We ran r²SCAN, with a whole hole on Cs2PtF6 (space group P-3m1, #164) (element: F, hole: whole) and found that its first inflection point of the F K-edge with a full core hole is 683.9 eV, its full-core-hole first-peak position in F 1s XAS is 684.3 eV, its full-core-hole (FCH) F 1s photoabsorption cross section at the lowest-energy peak is 0.678 Mb and its F K-edge XANES main peak position with a full core hole is 684.3 eV.